{"compound": "ferroelectric lithium tantalate", "system": "(0001) biaxial strain, ε = +1.5%", "method": "DFT (r2SCAN)", "orientation-averaged phonon thermal conductivity at 300 K [W m-1 K-1]": 5.084, "lattice thermal conductivity κ_⊥ (normal to c) at 300 K [W m-1 K-1]": 4.530, "lattice thermal conductivity κ_L along c at 300 K [W m-1 K-1]": 6.191, "average κ_L at 300 K (isotopically pure) [W m-1 K-1]": 5.092, "experiment": "unstrained LiTaO3 (R3c): thermal conductivity 4.4 W/(m K) (298 K), thermal conductivity 4.2 W/(m K) (single crystal)"}